Compound  Symmetry  Method  Volume [Å3/atom]
CdAc₂O₂S₂  P4̄m2  r2SCAN  22